Computed values

CuSc$_2$Si [Amm2]
functional: r²SCAN
remark: metallic, and in good metals electrons carry most of the heat
bulk over shear modulus: 1.63
longitudinal sound speed: 6.46 km/s
transverse sound speed: 3.76 km/s
mean sound speed: 4.17 km/s
Debye temperature: 471 K
minimum lattice thermal conductivity: 1.1 W/(m K)

AuLaS$_2$ [Pnnm]
functional: r2SCAN + spin-orbit coupling
valence spin splitting: 0.00 meV
valence spin splitting coefficient α: 0.00 eV Å
conduction spin splitting: 0.00 meV
conduction spin splitting coefficient α: 0.00 eV Å